Simulation summary

bare W(110) versus hydroxylated monoclinic ZrO2(-111), with 4.5 bridging OH per nm², initial uptake of tetrakis(dimethylamido)hafnium after the inhibitor aniline (100 Pa; a layer with a one-molecule gap in each cell wherever it stays), precursor at 10 Pa; transition-state theory on r²SCAN+rVV10 (no better than guessing on published processes) (remark: this method missed its lab check on sticking probabilities; first steps on ideal surfaces, not a film's selectivity; this approach missed its lab check on selectivity; uptake on W(110) may be too high); log10 of the uptake rate ratio of W(110) to ZrO2 at 150 °C 0.0